When Y5PtS4 in I4/mmm is calculated with DFT-PBEsol, the elastic constant C33 is 189.7 GPa, the elastic constant C44 is 31.01 GPa, the Poisson's ratio (Hill average) is 0.294, the longitudinal speed of sound in a polycrystal is 5.107 km/s, the transverse speed of sound in a polycrystal is 2.756 km/s and the elastic Debye temperature is 331.4 K.